When near-interfacial V_O defect containing 2 added H atoms, a-HfO2 on a-SiO2 (1.2 Å into the a-HfO2 from interface 1) is calculated with HISS (remark: one site in one model; the passivant doesn't stay bonded at the defect; the same calculation in HSE06 missed its lab check), the thermodynamic transition level ε(+4/+2) relative to the valence band maximum of amorphous HfO2 is 3.32 eV. We ran TASK on O_i point defect near the interface of a-HfO2 on a-Al2O3 (d = 1.8 Å from interface 1 into a-HfO2, first shell: 2 Al / 1 O (charge +2), 4 Al (charge -2)) (remark: one site in one model; a metastable level in HSE06; the glass itself may hold the carrier; the defect moves or rebonds away from this site; its depth differs with its charge; the same calculation in HSE06 missed its lab check) and found that its thermodynamic transition level ε(+1/0) relative to the valence band maximum of amorphous HfO2 is 0.03 eV.